Computed values

Compound & Space group & Theory & Result & lab value \\
\hline
CsCl-type yttrium monoantimonide & Pm-3m, No. 221 & DFT-r2SCAN & ρ 6.361 g/cm³; average distance from each atom to its closest neighbor 3.293 angstrom; lattice constant a 3.803 angstrom; average Y-site bond length (8 nearest neighbors) 3.293 angstrom & YSb (Fm-3m): density 5.97 g/cm³ (298 K) \\
ditungsten nitride & P-31m, No. 162 & DFT-r2SCAN & ρ 17.24 g/cm³; average distance from each atom to its closest neighbor 2.068 angstrom; lattice constant a 5.151 angstrom; unit-cell edge length c 4.800 angstrom; average W-site bond length (3 nearest neighbors) 2.096 angstrom & W2N (cubic, Fm-3m): density 17.7 g/cm³ \\
S1 Se1 Te4 Zn6 & Cm, No. 8 & DFT-HSE06 & ρ 5.093 g/cm³; average distance from each atom to its closest neighbor 2.509 angstrom; lattice constant a 16.40 angstrom; lattice constant b 4.286 angstrom; unit-cell edge length c 9.756 angstrom; lattice angle β of the conventional cell 105.5 degrees & - \\
Pb1 Sb1 & R3m, No. 160 & r2SCAN+rVV10 & ρ 7.609 g/cm³; average distance from each atom to its closest neighbor 2.958 angstrom; lattice constant a 4.477 angstrom; unit-cell edge length c 24.81 angstrom; average Pb-site bond length (4 nearest neighbors) 2.983 angstrom & - \\